- tetragonal ordered Sr<sub>1.75</sub>Ca<sub>1.25</sub>Cd (space group P4mm, #99): r2SCAN average volume per atom 40.6 Å^3/atom
- NbCoB (space group Pnma): r2SCAN average volume per atom 10.8 Å^3/atom
- ReMn2CuH6 (space group Fm-3m): r2SCAN+rVV10 average volume per atom 8.0 Å^3/atom
- tetragonal AgSe<sub>2</sub>O<sub>5</sub> (space group I-4, #82): PBE+D3 average volume per atom 19.3 Å^3/atom